## Sr2Rh4InAs3 (P-4m2)
r2SCAN results
density of states within about 0.4 eV of the Fermi energy: 0.566 states/eV per atom

## MgSc2Hf (R-3m), neutral Mg monovacancy, calculated in a cell of 36 atoms
PBEsol results
remark: doubtful: it relaxed to a cell whose proportions differ from the given one's by over 8%
density of states within about 0.4 eV of the Fermi energy: 1.277 states/eV per atom

## Cu3Au-type Ni3Sn
mBEEF results
density of states within about 0.4 eV of the Fermi energy: 0.751 states/eV per atom

## Ti4Rh3 (R-3), neutral Rh-on-Ti antisite (next to 7 Rh and 1 Ti), calculated in a cell of 28 atoms
r2SCAN results
density of states within about 0.4 eV of the Fermi energy: 0.932 states/eV per atom

## Sc5Sn2Sb (I4/mcm)
HSE06 results
density of states within about 0.4 eV of the Fermi energy: 0.836 states/eV per atom

## Sr3InO (Pmma), neutral In monovacancy, calculated in a cell of 30 atoms
r2SCAN results
density of states within about 0.4 eV of the Fermi energy: 0.527 states/eV per atom

## YCuSi (P63/mmc)
optPBE-vdW results
density of states within about 0.4 eV of the Fermi energy: 0.469 states/eV per atom

## MgMnIn4Se5S3 (P1)
r2SCAN results
density of states within about 0.4 eV of the Fermi energy: 0.080 states/eV per atom
spin polarization P close to the Fermi level: 91.72 %
maximum local spin moment: 4.364 μ_B